With HSE06 hybrid DFT, we obtain for tetragonal Cs₂CaNb₂O₇ (I4/mmm, no. 139) a calculated direct band gap of 3.57 eV and a calculated band gap with SOC of 2.89 eV.

With HSE06 hybrid DFT, we obtain for rhombohedral Ba₂AmTeO₆ (R3̄, no. 148) a calculated direct band gap of 1.87 eV.

With HSE06 hybrid DFT, we obtain for rhombohedral Nd₄Zr₃TiO₁₄ (R3̄m, no. 166) (remark: 4f levels left out) a calculated direct band gap of 4.90 eV.

With HSE06 hybrid DFT, we obtain for monoclinic Tl₃CeAc₂Se₆ (C2/m, no. 12) a calculated direct band gap of 2.48 eV.

Calculations on triclinic C₁₆H₁₃BrO₄ (P1̄, no. 2) with HSE06 hybrid DFT yield a calculated direct band gap of 3.53 eV and a calculated band gap with SOC of 3.50 eV.

Calculations on monoclinic Tl₃Co₂PaO₆ (C2/m, no. 12) with HSE06 hybrid DFT yield a calculated direct band gap of 1.49 eV and a calculated band gap with SOC of 0.95 eV.

With HSE06 hybrid DFT, we obtain for tetragonal Na₁₀O₃Cl₄ (I4/mmm, no. 139) a calculated direct band gap of 3.57 eV and a calculated band gap with SOC of 3.56 eV.

Calculations on triclinic C₁₆H₁₆O₂S (P1̄, no. 2) with HSE06 hybrid DFT yield a calculated direct band gap of 3.49 eV and a calculated band gap with SOC of 3.43 eV.

With HSE06 hybrid DFT, we obtain for Ac6WO12 (R-3) a calculated direct band gap of 4.51 eV, a calculated band gap with SOC of 4.29 eV and a calculated direct band gap with SOC of 4.33 eV.

Calculations on monoclinic CsTiGeI₆ (C2, no. 5) with r²SCAN+U+rVV10 yield a calculated direct band gap of 1.36 eV and a calculated band gap with SOC of 1.20 eV.

Calculations on triclinic Nd₅Co₂O₁₂ (P1, no. 1) with HSE06 hybrid DFT (remark: 4f levels left out) yield a calculated direct band gap of 1.85 eV.

Calculations on triclinic Ba₂Fe(BO₃)₂ (P1̄, no. 2) with HSE06 hybrid DFT yield a calculated direct band gap of 4.18 eV.

With r²SCAN+U+rVV10, we obtain for RbTlMnBr6 (P-31c) a calculated direct band gap of 0.52 eV and a calculated band gap with SOC of 0.48 eV.

Calculations on orthorhombic CsNa₅Sb₂ (Immm, no. 71) with HSE06 hybrid DFT yield a calculated direct band gap of 0.65 eV, a calculated band gap with SOC of 0.50 eV and a calculated direct band gap with SOC of 0.50 eV.

Calculations on rhombohedral K₂SnTeO₆ (R3, no. 146) with HSE06 hybrid DFT yield a calculated direct band gap of 4.51 eV, a calculated band gap with SOC of 4.39 eV and a calculated direct band gap with SOC of 4.51 eV.

With HSE06 hybrid DFT, we obtain for Ra3Ir2H12 (P-3m1) a calculated direct band gap of 4.39 eV, a calculated band gap with SOC of 4.05 eV and a calculated direct band gap with SOC of 4.05 eV.